Crystal, System, Functional, Theoretical lowest direct bandgap [eV], expt.
GaTe (gallium(II) telluride), "two-dimensional crystal, constrained to the GaSe lattice", DFT-PBE, 2.242, -
2H-zinc(II) selenide, -, PBEsol+D3(BJ), 1.167, "band gap = 2.8 eV (wurtzite, 0 K, direct)"